| crystal | symmetry | case | functional | remark | result |
|---|---|---|---|---|---|
| monoclinic Be4HfTi3Si4 | P2/m | neutral Si monovacancy (site 2 of 2), 24 atoms per supercell, pure elements as reference | PW91 | doubtful: it includes the strain energy of another functional's geometry | formation enthalpy 2.79 eV |
| C49 titanium disilicide(100) surface | - | 7.0 Å thick film | r2SCAN | - | surface energy 2.12 J/m^2 |
| LiCoO2 | P4/mmm | F substituting for O (next to 2 Co and 4 Li), 12.5% F | PBE | - | electronic density of states near the Fermi level (within about 0.4 eV) 0.693 states/eV per atom; DOS spin polarization near EF -55.42 %; net magnetic moment of the simulation cell (spin only) 10.11 Bohr magnetons; highest spin magnetic moment among all atomic sites 1.989 Bohr magnetons |
| orthorhombic FeCoAs2(010) surface | Pmn21 | 15.6 Å thick film | PW91 | doubtful | electronic density of states near the Fermi level (within about 0.2 eV) 0.758 states/eV per atom |
| tetragonal Ta2V3CN4(110) surface | I4/mmm | 8.4 Å thick film | PBEsol | - | vacuum work function 3.47 eV |
| monoclinic ordered Zn0.5Hg0.5Te | Cm | - | r²SCAN+D3(BJ) | doubtful: it includes the strain energy of another functional's geometry | E_f -0.36 eV per atom |
| monoclinic ordered AlAs0.75Sb0.25 | Cm | neutral Al monovacancy (site 4 of 4), biaxially strained by +1.2% in the (10-10) plane (ordered-cell indices), supercell of 32 atoms | PBE | doubtful | computed widest gap in the density of states around EF 0.676 eV |
| HfZrTaVTe8 | P2/m | - | PBE+D3(BJ) | - | mean interatomic distance between tantalum and its 6 nearest neighbouring atoms 2.789 Å; mean interatomic distance between vanadium and its 6 nearest neighbouring atoms 2.737 Å |
| TiTe2 | - | sheet | WC | - | electronic density of states near the Fermi level (within about 0.4 eV) 0.507 states/eV per atom |
| monoclinic Mg2CdZnO4 | Cm | - | AM05 | - | computed widest gap in the density of states around EF 1.298 eV; computed E_LUMO − E_HOMO 1.298 eV |
| tetragonal Ti2AuCu(110) surface | P4mm | 9.0 Å thick film | PBEsol | - | surface energy 1.87 J/m^2 |
| TiCrC2 | R-3m | neutral Cr vacancy, 28-atom cell, from the pure elements | SevenNet-l3i5 (machine-learned potential) | - | formation enthalpy 4.06 eV |